Cs2LiYI6 in Fm-3m by r²SCAN+rVV10 -> average volume per atom 41.7 Å3/atom
Zr2AuH2 in I4/mmm, #139 by r2SCAN -> mass density 9.40 g/cc, decomposition energy ΔEd (compound minus competing phases) 47 meV/atom, atomization energy per atom 4.47 eV per atom, DOS at the Fermi level 0.58 per eV per atom
Zr2AgH2 in I4/mmm by r2SCAN -> average volume per atom 13.6 Å3/atom
La3SnN in Pm-3m, #221 by r2SCAN -> mass density 6.83 g/cc, decomposition energy ΔEd (compound minus competing phases) -39 meV/atom, atomization energy per atom 5.11 eV per atom, DOS at the Fermi level 0.63 per eV per atom